Calculated properties

r²SCAN+rVV10 run on Rh_3 on unpassivated Ge(100) p(2×2) (buckled-dimer reconstruction), lowest-energy configuration found, surface reaction allowed (remark: this method missed its lab check; an atom lies within the surface; may include a change of the surface itself; it reacts with the surface, and a lower structure may well be missing) finished: per-atom dissociation energy of the supported cluster into isolated adatoms = 0.74 eV
RPBE run on 6-atom Cu cluster on TiN(111) capped by 1 ML F occupying the N sites of the following layer, best structure from the search, no reaction with the substrate (remark: the same calculation in r2SCAN+rVV10 missed its lab check; an idealized termination) finished: per-atom dissociation energy of the supported cluster into isolated adatoms = 1.70 eV, E_form per atom (vs. bulk metal) = 1.34 eV, energy released per atom on forming the adsorbed cluster from free gas-phase atoms (positive if exothermic) = 1.70 eV, energy to split into supported clusters of 4 and 2 atoms = 2.46 eV, energy to split into supported clusters of 3 and 3 atoms = 2.98 eV
rev-vdW-DF2 run on 3-atom iridium nucleus on the surface of monolayer MoS2, best structure from the search, no reaction with the substrate (remark: the same calculation in r2SCAN+rVV10 missed its lab check; rests on an intact structure that is metastable against reacting with the surface) finished: per-atom dissociation energy of the supported cluster into isolated adatoms = 0.99 eV, energy required to detach a single atom from the cluster onto the bare surface as an isolated adatom = 1.70 eV, E_form per atom (vs. bulk metal) = 3.27 eV, energy released per atom on forming the adsorbed cluster from free gas-phase atoms (positive if exothermic) = 4.44 eV
RPBE run on Co cluster with 4 atoms on Ru(0001), best structure from the search, no reaction with the substrate (remark: the same calculation in r2SCAN+rVV10 missed its lab check) finished: per-atom dissociation energy of the supported cluster into isolated adatoms = 0.26 eV, energy required to detach a single atom from the cluster onto the bare surface as an isolated adatom = 0.27 eV, E_form per atom (vs. bulk metal) = 0.55 eV, energy released per atom on forming the adsorbed cluster from free gas-phase atoms (positive if exothermic) = 3.80 eV, energy to split into supported clusters of 2 and 2 atoms = 0.77 eV
RPBE run on supported Ni_3 cluster on bare β-phase Mo2N(001), best structure from the search, no reaction with the substrate (remark: the same calculation in r2SCAN+rVV10 missed its lab check; rests on an intact structure that is metastable against reacting with the surface) finished: per-atom dissociation energy of the supported cluster into isolated adatoms = 0.09 eV, energy required to detach a single atom from the cluster onto the bare surface as an isolated adatom = 0.57 eV, E_form per atom (vs. bulk metal) = 0.52 eV, energy released per atom on forming the adsorbed cluster from free gas-phase atoms (positive if exothermic) = 3.61 eV
rev-vdW-DF2 run on W_6/CH3–Si(111) (one CH3 on each top-layer Si atom), best structure from the search, no reaction with the substrate (remark: the same calculation in r2SCAN+rVV10 missed its lab check; rests on an intact structure that is metastable against reacting with the surface) finished: per-atom dissociation energy of the supported cluster into isolated adatoms = 4.85 eV, energy required to detach a single atom from the cluster onto the bare surface as an isolated adatom = 6.29 eV, energy to split into supported clusters of 4 and 2 atoms = 7.78 eV, energy to split into supported clusters of 3 and 3 atoms = 8.08 eV
DFT-PBEsol run on 3-atom Ta cluster on the hydroxylated α-Al2O3(0001) surface (bridging OH density 15.3 nm⁻²), best structure from the search, no reaction with the substrate (remark: the same calculation in r2SCAN+rVV10 missed its lab check; rests on an intact structure that is metastable against reacting with the surface) finished: per-atom dissociation energy of the supported cluster into isolated adatoms = 3.02 eV, energy required to detach a single atom from the cluster onto the bare surface as an isolated adatom = 4.78 eV, E_form per atom (vs. bulk metal) = 4.28 eV, energy released per atom on forming the adsorbed cluster from free gas-phase atoms (positive if exothermic) = 4.66 eV
rev-vdW-DF2 run on graphene-supported Mg_2 cluster, best structure from the search, no reaction with the substrate (remark: the same calculation in r2SCAN+rVV10 missed its lab check; a cluster changed between flat and heaped in this method) finished: per-atom dissociation energy of the supported cluster into isolated adatoms = 0.03 eV, energy required to detach a single atom from the cluster onto the bare surface as an isolated adatom = 0.06 eV, E_form per atom (vs. bulk metal) = 1.19 eV, energy released per atom on forming the adsorbed cluster from free gas-phase atoms (positive if exothermic) = 0.18 eV
DFT-PBEsol run on a 5-atom W cluster on bare AlN(10-10), lowest form found, unreacted with the surface (remark: the same calculation in r2SCAN+rVV10 missed its lab check; a larger cell may hold a lower, longer shape) finished: per-atom dissociation energy of the supported cluster into isolated adatoms = 2.49 eV, energy required to detach a single atom from the cluster onto the bare surface as an isolated adatom = 3.76 eV, E_form per atom (vs. bulk metal) = 2.69 eV, energy released per atom on forming the adsorbed cluster from free gas-phase atoms (positive if exothermic) = 6.45 eV, energy to split into supported clusters of 3 and 2 atoms = 3.12 eV
r²SCAN+rVV10 run on W cluster with 4 atoms on Cu(111), best structure from the search, no reaction with the substrate (remark: this method missed its lab check; rests on an intact structure that is metastable against reacting with the surface) finished: per-atom dissociation energy of the supported cluster into isolated adatoms = 2.45 eV, energy required to detach a single atom from the cluster onto the bare surface as an isolated adatom = 3.07 eV, E_form per atom (vs. bulk metal) = 2.76 eV, energy released per atom on forming the adsorbed cluster from free gas-phase atoms (positive if exothermic) = 5.59 eV, energy to split into supported clusters of 2 and 2 atoms = 3.91 eV
r²SCAN+rVV10 run on 3-atom nickel nucleus on the surface of monolayer WS2, best structure from the search, no reaction with the substrate (remark: this method missed its lab check) finished: per-atom dissociation energy of the supported cluster into isolated adatoms = 0.11 eV, energy required to detach a single atom from the cluster onto the bare surface as an isolated adatom = 0.24 eV, E_form per atom (vs. bulk metal) = 1.75 eV, energy released per atom on forming the adsorbed cluster from free gas-phase atoms (positive if exothermic) = 3.10 eV
RPBE run on Al cluster with 4 atoms on Rh(111), best structure from the search, no reaction with the substrate (remark: the same calculation in r2SCAN+rVV10 missed its lab check; a larger cell may hold a lower, longer shape) finished: per-atom dissociation energy of the supported cluster into isolated adatoms = 0.15 eV, energy required to detach a single atom from the cluster onto the bare surface as an isolated adatom = 0.13 eV, E_form per atom (vs. bulk metal) = -0.95 eV, energy released per atom on forming the adsorbed cluster from free gas-phase atoms (positive if exothermic) = 4.11 eV, energy to split into supported clusters of 2 and 2 atoms = 0.43 eV